Within hybrid DFT (HSE06), In4Al3P4As3 (R3m) is found to have a calculated band-gap energy of 1.57 eV.

Au3VSSe3 (R3m, no. 160) was studied in BLYP, where its calculated band-gap energy equals 0.37 eV.